{"compound": "Y4Ga2O", "space_group": "I4/mmm", "system": "(100) surface, 11.2 Å film", "method": "r2SCAN", "work function Φ [eV]": 3.02}
{"compound": "SrAgAl2Si", "space_group": "Imm2, orthorhombic", "system": "(100) facet, 8.4 Å thick film", "method": "v2-sregTM", "work function Φ [eV]": 3.73}